| crystal | space group | functional | bulk modulus K [GPa] |
|---|---|---|---|
| Hf6ScInN2 | No. 38 | PET-OMAD-S (machine-learned potential) | 120 |